Within r2SCAN+rVV10, Ag3SbTe4 (space group Pmn21) is found to have a bulk over shear modulus of 3.74, a longitudinal sound speed of 3.05 km/s, a transverse sound speed of 1.35 km/s, a mean sound speed of 1.53 km/s, a Debye temperature of 143 K and a minimum lattice thermal conductivity of 0.32 W/(m K).
La8As3TeSe4 (space group R-3m, no. 166) was studied in r2SCAN+rVV10, where its reflectance (450 nm) equals 25 %, its reflectance (550 nm) equals 22 %, its reflectance (633 nm) equals 13 % and its reflectance (650 nm) equals 11 %.